According to r2SCAN, the 193Ir Mössbauer spectrum of NbV2Ir in P42/mmc has a quadrupole splitting (QS) at the Ir site of -0.47 mm/s, a principal EFG component V_zz at the Ir site of -3.04 ×10²¹ V/m² and an iridium electric field gradient (EFG) asymmetry parameter of 0.14. According to r2SCAN, Ir-193 Mossbauer data on monoclinic Sr2Ir2Al3 in C2/m has a quadrupole splitting (QS) at the Ir site of -4.39 mm/s, a principal EFG component V_zz at the Ir site of -27.2 ×10²¹ V/m² and an iridium electric field gradient (EFG) asymmetry parameter of 0.53. According to r2SCAN, the 197Au Mössbauer spectrum of Au2AgSn in Pmmn has a quadrupole splitting (QS) at the Au site of -0.76 mm/s, a principal EFG component V_zz at the Au site of -7.02 ×10²¹ V/m² and a gold electric field gradient (EFG) asymmetry parameter of 0.39. According to r2SCAN, Ir-193 Mossbauer data on monoclinic Sc6IrGa3 in P21/m has a quadrupole splitting (QS) at the Ir site of -1.99 mm/s, a principal EFG component V_zz at the Ir site of -12.2 ×10²¹ V/m² and an iridium electric field gradient (EFG) asymmetry parameter of 0.57.